Simulation summary

We ran PBEsol on HSE06 geometries on the Cr_Hf defect in baddeleyite-type hafnium oxide (charge -1, spin 3/2, about C1 symmetry, nucleus: Hf with 7 O at 2.04 to 2.27 Å, 3.29 Å from the atom with the most spin) (remark: hardly checked against measurements for such a metal; the isotropic part lacks core polarization) and found that its isotropic component of the ¹⁷⁷Hf hyperfine tensor is 4.88 MHz and its axial part (A∥ − A_iso)/2 of the ¹⁷⁷Hf hyperfine tensor is 0.25 MHz.